compound, space group, method, result
rhombohedral NaBiCu2Cl6, "R-3, No. 148", r²SCAN+rVV10, calculated Eg^dir 2.27 eV
stannite-type CuMn2InSe4, I-42m, HSE, calculated Eg^dir 1.90 eV
cubic TlPaO3, "Pm-3m, No. 221", r²SCAN, calculated Eg^dir 3.31 eV
orthorhombic CsMgAlF6, "Imma, No. 74", HSE, calculated Eg^dir 9.42 eV; mass density 3.84 g/cm^3; formation energy with respect to competing phases -42 meV/atom